compound, system, method, remark, result
amorphous HfO2 bearing 6.7 fluorine atoms per square nanometer, "F atom (bonded to C; one of 2 alike) of intact adsorbed CHF3, coverage 0.84 per nm²", HSE06 ΔSCF on r2SCAN+rVV10 geometries, "not checked against measurements; one small patch, and a learned potential made the glass; the surface is metastable, as it has a lower form", core-level F 1s binding-energy shift (relative to F bonded to C in gaseous CHF3) -0.04 eV
bare MgO(100), "F atom (bonded to B, and to Mg of the surface; one of 2 alike) of intact adsorbed BF3, coverage 0.71 per nm²", r2SCAN ΔSCF on r2SCAN+rVV10 geometries, not checked against measurements, core-level F 1s binding-energy shift (relative to F bonded to B in gaseous BF3) -3.80 eV; initial-state part of the F 1s shift (relative to F bonded to B in gaseous BF3) -2.10 eV; final-state (screening) part of the F 1s shift (relative to F bonded to B in gaseous BF3) -1.70 eV